DFT results

We ran r2SCAN meta-GGA on Ni5Sb2 in No. 12 and found that its electrons per atom (filled shells, Ni 3d) is 9.0, its band centre from the Fermi level (filled shells, Ni 3d) is -1.90 eV, its electrons per atom (filled shells, Sb 5s) is 1.6, its band centre from the Fermi level (filled shells, Sb 5s) is -10.83 eV, its electrons per atom (filled shells, Sb 5p) is 3.6 and its band centre from the Fermi level (filled shells, Sb 5p) is -4.94 eV.

When CuPtSi2Y in No. 119 is calculated with r2SCAN meta-GGA, the electrons per atom (filled shells, Y 4d) is 2.2, the band centre from the Fermi level (filled shells, Y 4d) is -2.84 eV, the electrons per atom (filled shells, Pt 5d) is 9.0, the band centre from the Fermi level (filled shells, Pt 5d) is -4.34 eV, the electrons per atom (filled shells, Cu 3d) is 9.7 and the band centre from the Fermi level (filled shells, Cu 3d) is -3.59 eV.

When Co2GaHf2 in No. 127 is calculated with r2SCAN meta-GGA, the mean spins with what they induce (Co) is 0.95 μB.

When KAlSi3O8 in P-1 is calculated with r2SCAN meta-GGA, the volume is 14.0 Å³/atom.

When AuCuO2 in No. 12 is calculated with r2SCAN meta-GGA, the wavelength (dip in reflectance) is 480 nm and the reflectance (dip in reflectance) is 31 %.

We ran r2SCAN meta-GGA on CoIn2Mg in No. 63 and found that its field gradient Vzz (Mg) is 1.48 ×10²¹ V/m², its field gradient's asymmetry (Mg) is 0.93, its quadrupole coupling size (Mg) is 7.13 MHz, its highest NQR line (Mg) is 1.91 MHz, its field gradient Vzz (Co) is -2.81 ×10²¹ V/m² and its field gradient's asymmetry (Co) is 0.71.

We ran r2SCAN meta-GGA on Cd3F8Hg in No. 221 and found that its energy above hull is 2 meV/atom, its cohesive energy is 3.16 eV/atom, its density is 7.16 g/cm³ and its formation energy with spin-orbit coupling is -2.264 eV/atom.

When Br5Nd3S2 in No. 62 is calculated with r²SCAN+rVV10 shifted to the HSE06 gap, the refractive index at long wavelengths is 2.21, the electronic permittivity is 4.90, the refractive index at 589 nm is 2.30, the birefringence at long wavelengths is 0.064, the birefringence at 589 nm is 0.076 and the Abbe number is 19.